DFT results

GGA-PBEsol gives AlGaSb2O8 in P2 a mixing energy relative to GaSbO4 and AlSbO4 in the Pnc2 structure of 0.556 meV per atom.